We ran HSE06 on Li$_{2}$PoBr$_{6}$ [P$\bar{3}$1m] and found that its calculated band-gap energy is 3.48 eV.